Simulation summary

Compound; Space group; Method; Remark; Highest optical phonon frequency at Γ [cm^-1]
Fr2PtH2; I4/mmm, No. 139; PBEsol; without LO-TO splitting; 1971
HfTiCoIn; P4mm, No. 99; PET-OMat-S (machine-learned potential); without LO-TO splitting; 214
Zr3Co2Ga4; C2/m, No. 12; PBEsol; without LO-TO splitting; 301
ordered Sn0.5Ge3.5C; I-4m2, No. 119; PET-OMAD-S (machine-learned potential); without LO-TO splitting; 526